Compound	Space group	Functional	Remark	Result
triclinic SiAsS	#2	HSE06 + spin-orbit coupling	-	undoped electrical conductivity over relaxation time at 900 K 5.1e-05 ×10¹⁸ per Ω m s
monoclinic V2PdO6	#15	HSE06 + spin-orbit coupling	-	intrinsic σ/τ along the most conductive axis at 900 K 5.1e-05 ×10¹⁸ per Ω m s; undoped conductivity-to-relaxation-time ratio in the second most conductive principal direction at 900 K 1.3e-05 ×10¹⁸ per Ω m s; smallest principal value of intrinsic σ/τ at 900 K 1.2e-05 ×10¹⁸ per Ω m s
InTlS2-III	#194	HSE06 + spin-orbit coupling	-	undoped electrical conductivity over relaxation time at 600 K 0.0023 ×10¹⁸ per Ω m s; undoped electrical conductivity over relaxation time at 900 K 0.054 ×10¹⁸ per Ω m s
SnP2S6	R3	r2SCAN + spin-orbit coupling	-	σaa/τ at zero doping and T = 900 K 0.00090 ×10¹⁸ per Ω m s; intrinsic σ/τ along c at 900 K 0.00020 ×10¹⁸ per Ω m s
Hf2N2S	P-3m1	r2SCAN + spin-orbit coupling	-	undoped electrical conductivity over relaxation time at 600 K 3.7e-05 ×10¹⁸ per Ω m s; undoped electrical conductivity over relaxation time at 900 K 0.0033 ×10¹⁸ per Ω m s
monoclinic AuAgP3	#12	HSE06 + spin-orbit coupling	-	smallest principal value of intrinsic σ/τ at room temperature 1.5e-05 ×10¹⁸ per Ω m s; smallest principal value of intrinsic σ/τ at 600 K 0.0089 ×10¹⁸ per Ω m s; smallest principal value of intrinsic σ/τ at 900 K 0.097 ×10¹⁸ per Ω m s
orthorhombic Ca2Si	-	r2SCAN + spin-orbit coupling	The undoped crystal's own electrons and holes change the coefficient by 10 μV/K or more up to 10¹⁸ per cm³ at 600 K and up to 10¹⁹ at 900 K, and the second set's often at heavier doping and lower temperature too. Those values, of which some even have their sign reversed, hang on the gap, and on giving electrons and holes the same relaxation time. r2SCAN usually makes a gap too narrow. HSE06 gives these bands a gap of 0.71 eV	undoped electrical conductivity over relaxation time at room temperature 5.2e-05 ×10¹⁸ per Ω m s; undoped electrical conductivity over relaxation time at 600 K 0.025 ×10¹⁸ per Ω m s; undoped electrical conductivity over relaxation time at 900 K 0.27 ×10¹⁸ per Ω m s
tetragonal In2Te3	#109	r2SCAN + spin-orbit coupling	-	σaa/τ at zero doping and T = 900 K 0.0024 ×10¹⁸ per Ω m s; intrinsic σ/τ along c at 900 K 0.0015 ×10¹⁸ per Ω m s
hexagonal Na3P	-	r2SCAN + spin-orbit coupling	The undoped crystal's own electrons and holes change the coefficient by 10 μV/K or more up to 10¹⁸ per cm³ at 900 K, and the second set's often at heavier doping and lower temperature too. Those values hang on the gap, and on giving electrons and holes the same relaxation time. r2SCAN usually makes a gap too narrow. HSE06 gives these bands a gap of 1.08 eV	σaa/τ at zero doping and T = 600 K 0.00071 ×10¹⁸ per Ω m s; σaa/τ at zero doping and T = 900 K 0.030 ×10¹⁸ per Ω m s; intrinsic σ/τ along c at 600 K 0.00075 ×10¹⁸ per Ω m s; intrinsic σ/τ along c at 900 K 0.032 ×10¹⁸ per Ω m s
monoclinic In2TeSe2	#12	r2SCAN + spin-orbit coupling	The undoped crystal's own electrons and holes change the coefficient by 10 μV/K or more up to 10¹⁸ per cm³ at 600 K and up to 10¹⁹ at 900 K, and the second set's often at heavier doping and lower temperature too. Those values, of which some even have their sign reversed, hang on the gap, and on giving electrons and holes the same relaxation time. r2SCAN usually makes a gap too narrow. HSE06 gives these bands a gap of 0.91 eV	intrinsic σ/τ along the most conductive axis at 600 K 0.026 ×10¹⁸ per Ω m s; intrinsic σ/τ along the most conductive axis at 900 K 0.39 ×10¹⁸ per Ω m s; undoped conductivity-to-relaxation-time ratio in the second most conductive principal direction at 600 K 0.0064 ×10¹⁸ per Ω m s; undoped conductivity-to-relaxation-time ratio in the second most conductive principal direction at 900 K 0.093 ×10¹⁸ per Ω m s; smallest principal value of intrinsic σ/τ at 600 K 0.0060 ×10¹⁸ per Ω m s; smallest principal value of intrinsic σ/τ at 900 K 0.088 ×10¹⁸ per Ω m s
triclinic Cu2BaGeSeS3	#1	HSE06 + spin-orbit coupling	-	undoped electrical conductivity over relaxation time at 900 K 0.00018 ×10¹⁸ per Ω m s
CdAlSbTe	R3m	r2SCAN + spin-orbit coupling	-	σaa/τ at zero doping and T = 900 K 0.0014 ×10¹⁸ per Ω m s; intrinsic σ/τ along c at 900 K 0.00085 ×10¹⁸ per Ω m s
MgHg4Te5	I-4m2	HSE06 + spin-orbit coupling	-	undoped electrical conductivity over relaxation time at room temperature 0.014 ×10¹⁸ per Ω m s; undoped electrical conductivity over relaxation time at 600 K 0.27 ×10¹⁸ per Ω m s; undoped electrical conductivity over relaxation time at 900 K 0.85 ×10¹⁸ per Ω m s
orthorhombic AuAgBaSe2	#67	r2SCAN + spin-orbit coupling	The undoped crystal's own electrons and holes change the coefficient by 10 μV/K or more up to 10¹⁸ per cm³ at 900 K, and the second set's often at heavier doping and lower temperature too. Those values hang on the gap, and on giving electrons and holes the same relaxation time. r2SCAN usually makes a gap too narrow. HSE06 gives these bands a gap of 1.26 eV	σaa/τ at zero doping and T = 600 K 0.0015 ×10¹⁸ per Ω m s; σaa/τ at zero doping and T = 900 K 0.048 ×10¹⁸ per Ω m s; intrinsic electrical conductivity in the b direction divided by the relaxation time at 600 K 0.0019 ×10¹⁸ per Ω m s; intrinsic electrical conductivity in the b direction divided by the relaxation time at 900 K 0.058 ×10¹⁸ per Ω m s; intrinsic σ/τ along c at 600 K 0.00063 ×10¹⁸ per Ω m s; intrinsic σ/τ along c at 900 K 0.021 ×10¹⁸ per Ω m s
rhombohedral ErHCl	#166	r2SCAN + spin-orbit coupling	The undoped crystal's own electrons and holes change the coefficient by 10 μV/K or more up to 10²⁰ per cm³ at 300 K, up to 10²⁰ at 600 K and up to 10²¹ at 900 K, and the second set's often at heavier doping and lower temperature too. Those values, of which some even have their sign reversed, hang on the overlap, and on giving electrons and holes the same relaxation time. r2SCAN can close a real gap. In the DFT code and without spin-orbit coupling, HSE06 gives these bands no gap	σaa/τ at zero doping and T = 300 K 74 ×10¹⁸ per Ω m s; σaa/τ at zero doping and T = 600 K 76 ×10¹⁸ per Ω m s; σaa/τ at zero doping and T = 900 K 78 ×10¹⁸ per Ω m s; intrinsic σ/τ along c at room temperature 3.3 ×10¹⁸ per Ω m s; intrinsic σ/τ along c at 600 K 2.5 ×10¹⁸ per Ω m s; intrinsic σ/τ along c at 900 K 2.0 ×10¹⁸ per Ω m s
triclinic Bi2O5S	#1	r2SCAN + spin-orbit coupling	-	intrinsic σ/τ along the most conductive axis at 900 K 5.9e-05 ×10¹⁸ per Ω m s; undoped conductivity-to-relaxation-time ratio in the second most conductive principal direction at 900 K 3.4e-05 ×10¹⁸ per Ω m s; smallest principal value of intrinsic σ/τ at 900 K 1.9e-05 ×10¹⁸ per Ω m s